Calculated properties

## reaction Cu(hfac)2* → Cu(hfac)* + hfac* on Al-terminated θ-CuAl2(001) precovered with 2.7 C2H5 per nm², 1.83 nm² cell, hfac: hexafluoroacetylacetonate
harmonic transition-state theory on RPBE//rev-vdW-DF2 results
remark: the surface itself rearranges; it may split as it lands; DFT didn't follow the whole path; may be too fast, as any rise to the separated fragments isn't counted
log10 of the forward rate constant in s⁻¹ at 200 °C: 10.1
log10 of the forward rate constant in s⁻¹ at 300 °C: 10.5
log10 of the forward rate constant in s⁻¹ at 400 °C: 10.9